optB88-vdW gives HBr on clean C54-TiSi2(001) (coverage 0.64 per nm², reacted: split into Br (on Ti) and H (on Si and Ti), 1 Br-H bond opened) (remark: not checked against measurements; the thin slab distorts; the surface is metastable, as it has a lower form; other products may be lower) a reactive chemisorption energy, gas-phase reference (negative = exothermic) of -2.40 eV.
HSE06-D3//r²SCAN+rVV10 gives HI on an initially clean TiO2(101) surface, anatase polymorph (coverage 0.86 per nm², reacted: split into I (on Ti) and H (on O), 1 I-H bond opened) (remark: not checked against measurements; other products may be lower) a reactive chemisorption energy, gas-phase reference (negative = exothermic) of -1.23 eV.
RPBE-D3//r²SCAN+rVV10 gives acetic acid adsorbed on bare β-Si3N4(0001) (coverage 0.67 per nm², reacted: split into C2H3O (on N and Si) and OH (on Si), 1 C-O bond opened) (remark: not checked against measurements; the surface is metastable, as it has a lower form; other products may be lower) a reactive chemisorption energy, gas-phase reference (negative = exothermic) of -5.20 eV.
HSE06-D3//r²SCAN+rVV10 predicts that SiH2I2 adsorbed on dried amorphous SiO2, with strained, exposed Si and 1.4 free OH per nm² (coverage 0.69 per nm², reacted: split into SiHI2 (on O) and H (on Si), 1 Si-H bond opened) (remark: the same calculation in r2SCAN+rVV10 missed its lab check; one small patch, and a learned potential made the glass; the surface is metastable, as it has a lower form; other products may be lower) has a reactive chemisorption energy, gas-phase reference (negative = exothermic) of -3.21 eV.